Calculated properties

| Crystal | Symmetry | System | Functional | Result |
|---|---|---|---|---|
| ZrWN2 | Pmm2 | - | PET-OMat-S (machine-learned potential) | ΔE_f -0.94 eV/atom |
| HfSeTe | - | ultrathin sheet, using the MoSeTe cell parameters | DFT-PBE | theoretical E_g 0.00 eV |